Calculated properties

Ag3SiF7 (No. 8), Au_Ag defect (3-fold site), 1 in 9 / hybrid DFT (HSE06) (remark: doubtful: it includes the strain energy of another functional's geometry) / substitutional energy 1.26 eV
CdHg2Zn2Te5 (I-4m2), (100) surface, 6.7 Å film / hybrid DFT (HSE06) / calculated direct gap E_g,dir 1.701 eV
CaMn4Al8 (No. 139), Ni_Mn defect, 25% Ni / hybrid DFT (HSE06) / electronic density of states near the Fermi level (within about 0.4 eV) 0.327 states/eV per atom / spin polarization near the Fermi level -33.63 % / net spin magnetisation per cell 11.12 Bohr magnetons / largest atomic spin magnetic moment 3.911 Bohr magnetons
TaPt9Ga2 (P4/mmm), neutral N interstitial, 24-atom cell / WC / electronic density of states near the Fermi level (within about 0.4 eV) 0.456 states/eV per atom